Methoxo(methyl)bis(methylcyclopentadienyl)hafnium adsorbed on a full inhibitor layer of bis(dimethylamino)dimethylsilane (bound by SiMe2(NMe2)2 → SiC4H12N* + C2H6N*; 1.3 per nm²) on bare W(110) (1.48 nm² cell) was studied in r²SCAN+rVV10, where its interatomic distance of the closest molecule–inhibitor hydrogen–hydrogen pair equals 2.01 Å, its height of the precursor Hf atom above the topmost heavy atom of the undisturbed layer equals 3.2 Å and its q_Bader of the adsorbed molecule equals -0.01 e.